First-principles data

At the ωB97M-V//ωB97X-D3(BJ) level, loss of F⁺ from gas-phase CF3CHFCHF2⁺ leaving neutral CHF2CHCF3 (parent molecule: 1,1,1,2,3,3-hexafluoropropane) (remark: not checked against measurements) shows a ΔE_diss(0 K) of 10.39 eV.
According to hybrid DFT (HSE06), Mn incorporated on the Al sublattice in InAl7N8 in Cm, no. 8 (alloy with ordered site occupancy, 4b crystallographic site with 4 adjacent nitrogen atoms, 1.90 Å away on average) (remark: this method missed its lab check) has a highest thermodynamically stable charge state of 2 e and a lowest stable defect charge state of -1 e.
According to harmonic transition-state theory on rev-vdW-DF2, cyclo[CCCH(O)CHCH](ads) → CHCHCCCHO(ads) on Mo(321) (remark: this method missed its lab check on barriers) has a log₁₀ of the forward rate constant k_f (s⁻¹) at 200 °C of 9.3, a log₁₀ of the forward rate constant k_f (s⁻¹) at 300 °C of 10.0, a log₁₀ of the forward rate constant k_f (s⁻¹) at 400 °C of 10.5 and a log10(k_rev/s⁻¹) at 300 °C of 5.5.
According to optB88-vdW//rev-vdW-DF2, the surface reaction CCHCH2CCCHCHC_ads → CHCCCH2CHC_ads + CHC_ads over Rh(211) (remark: not checked against measurements) has a ΔE_r (each adsorbed species calculated separately) of -0.32 eV.
At the RPBE level, an adatom of silicon on the Si-terminated (011) facet of PdSi in the MnP structure (most stable termination, unreconstructed) (remark: the same calculation in r2SCAN missed its lab check on pure metals' adatoms; this ideal face wouldn't be stable in equilibrium) shows a migration barrier along [100] of 0.67 eV and a migration energy E_m for motion across [100] of 0.65 eV.
At the harmonic transition-state theory on RPBE//rev-vdW-DF2 level, the formation of cyclo[CH(SiCl2)CHCHCHCH]* and Cl* from cyclo[CH(SiCl3)CHCHCHCH]* on the Si termination of tetragonal MoSi2(112) shows a log₁₀ of the forward rate constant k_f (s⁻¹) at 200 °C of -1.7, a log₁₀ of the forward rate constant k_f (s⁻¹) at 300 °C of 1.2, a log₁₀ of the forward rate constant k_f (s⁻¹) at 400 °C of 3.2 and a reactive sticking coefficient at 300 °C (log10) of -13.4.
At the r²SCAN+rVV10 level, 4H-SiC(0001), with one H on each top Si atom, after adsorbing 2.0 HCl per nm² (0.98 nm² surface cell) (remark: a rebuilt layer, which a real surface needn't reach; from a provisional projection; on the hexagonally stacked one of this polytype's two terraces) shows a pre-modification mean ICOHP of the back bonds to Si that survive, at surface C that becomes bonded to 1 added H of -7.08 eV and a ⟨ICOHP⟩ of intact C–Si backbonds, after modification, surface C with 1 added H of -7.28 eV.
At the DFT (PBEsol) level, Hf0.5Zr0.5O2 (polar orthorhombic Pca2₁) doped with Mg on 3.12% of the cation sublattice and charge-balanced by vacancies on 1.56% of O sites ((111) thin film under +1% epitaxial strain, equal biaxial, one Zr16Hf15MgO63 SQS supercell, single-domain, Cartesian 1 along the longest lattice vector of the polar cell, 3 along +P with fluorite as the zero of polarization) (remark: not checked against measurements) shows an elastic stiffness coefficient c44 (Voigt notation) of 77 GPa, an elastic stiffness coefficient c55 (Voigt notation) of 71 GPa and an elastic stiffness coefficient c66 (Voigt notation) of 108 GPa.
According to r²SCAN+rVV10, a free-standing (110) slab of monoclinic (P21/c) ZrO2 with 8 cation layers (5 H2O adsorbed on each surface per 39 Å² cell) (remark: not checked against measurements) has a vertical distance from cation layer 1 to cation layer 2, counted from the surface and averaged over the upper and lower faces of 1.563 Å, a vertical distance from cation layer 2 to cation layer 3, counted from the surface and averaged over the upper and lower faces of 2.082 Å, a vertical distance from cation layer 3 to cation layer 4, counted from the surface and averaged over the upper and lower faces of 1.548 Å and a vertical distance from cation layer 4 to cation layer 5, counted from the surface and averaged over the upper and lower faces of 2.101 Å.
At the r²SCAN+rVV10 level, a fully strained (unrelaxed in-plane) epitaxial Ta layer on Rh(110) (θ = 2 ML) (remark: the slab's magnetism may be an artefact) shows an electronic work function (EWF) of 4.23 eV, a d_min between first-ML atoms and substrate Rh of 2.70 Å, an atoms-in-molecules (AIM) charge per atom of the first layer of 0.70 e, an abs(m_s) per atom in the topmost layer, Hirshfeld partitioning of 0.36 μB and a top-layer d-band center, ε_d − E_F of 1.03 eV.
At the binary-encounter-Bethe (BEB) theory on Hartree-Fock orbitals with an ωB97M-V threshold level, gaseous YH(vinyl)2 (name: hydridodivinylyttrium) (remark: not checked against measurements; Hartree-Fock's electronic state may differ from DFT's) shows a 70 eV total electron ionisation (EI) cross-section of 14.8 Å², a 100 eV total electron ionisation (EI) cross-section of 14.2 Å², a 200 eV total electron ionisation (EI) cross-section of 11.0 Å², a 500 eV total electron ionisation (EI) cross-section of 6.35 Å² and a 1000 eV total electron ionisation (EI) cross-section of 3.83 Å².
According to DFT (r2SCAN), an In atom (bonded to 4 O and 1 H; to 4 O without the defect; 2.10 Å from the defect) at an O vacancy holding two H (charge 0; as two H on metals; the missing O was bonded to 4 In; nearest metals In at 2.0 Å, In at 2.1 Å, In at 2.9 Å, In at 3.2 Å and In at 3.6 Å) in a-In2O3 (remark: not checked against measurements; a learned potential made the glass; the structure isn't a minimum in HSE06; with the core hole its sign may differ) has an initial-state In 1s core-level shift (CLS) from the mean In binding energy in the defect-free film of 0.35 eV and an initial-state indium 1s core-electron binding energy minus that of the same atom without the defect of 0.00 eV.